(010) Ti2Pt3 surface (space group Cmcm), t_film = 7.1 Å by MACE-MPA-0 (machine-learned potential) -> surface energy 1.44 J/m²
SnSi3C2Ge2 (space group P3m1), neutral C vacancy (next to 3 Si and 1 Sn), 32-atom cell by DFT (r2SCAN) -> density of states within about 0.4 eV of the Fermi level 0.168 states/eV per atom